DFT results

compound, system, functional, remark, ΔE vs. rutile [meV per formula unit]
anatase polymorph of TiO2 doped substitutionally with 1 Dy (for Ti) and interstitially with 1 H per 8 formula units, "relaxed to zero stress, lowest-energy configuration sampled", r2SCAN+rVV10, this method missed its lab check; these methods wrongly put other TiO2 phases below rutile, 2.2
α-PbO2-type TiO2 with 1 Ga for Ti and 1 Cl for O in 8 formula units, "lowest arrangement found, stress-free", LDA, the same calculation in r2SCAN+rVV10 missed its lab check; these methods wrongly put other TiO2 phases below rutile; the α-PbO2-type cell's phonons weren't tested, 0.2
anatase TiO2, stress-free, LDA, the same calculation in r2SCAN+rVV10 missed its lab check; these methods wrongly put other TiO2 phases below rutile, -34.6
Zr-substituted α-PbO2-type TiO2 (4 Zr_Ti per 8 f.u.), "one SQS supercell, lattice and ions fully relaxed", PBEsol, the same calculation in r2SCAN+rVV10 missed its lab check; the α-PbO2-type cell is partly reconstructed; these methods wrongly put other TiO2 phases below rutile; the α-PbO2-type cell's phonons weren't tested, -99.2